Simulation summary

formula	symmetry	system	theory	remark	result
SrCaTiSnO6	Pmmm	-	PBEsol	-	d_max from Sr to its first coordination shell 2.812 Å
ordered SrGa1.5Al2.5	P2	under 1 GPa pressure	PBEsol	-	d_max from Sr to its first coordination shell 3.563 Å; volume strain εV -1.654 %
SrPbHfTiO6	Pmm2	-1.2% uniaxial strain along [100]	PBEsol	-	d_max from Sr to its first coordination shell 3.115 Å; mean strain normal to the load axis 0.376 %
SrTiPt2Ga2	Imm2	under 2 GPa pressure	PBE	-	d_max from Sr to its first coordination shell 3.805 Å; volume strain εV -2.319 %
Sr2HfTiO6	Amm2	-	PBE	-	d_max from Sr to its first coordination shell 3.153 Å
Sr2PbTiO6	P4mm	+3% shear, axes [110] and [001]	PBE	doubtful: the result may have an error that comes from the set-up or the analysis	d_max from Sr to its first coordination shell 2.929 Å
CrB-type SrSi	-	+2.4% isotropic strain within the (100) plane	PBE	-	d_max from Sr to its first coordination shell 4.144 Å; out-of-plane strain ε⊥ for the (100) orientation -1.443 %
ordered Sr0.25Ca0.75Si2	C222	-1.2% uniaxial strain parallel to [010]	r2SCAN	-	d_max from Sr to its first coordination shell 3.284 Å; mean strain normal to the load axis 0.413 %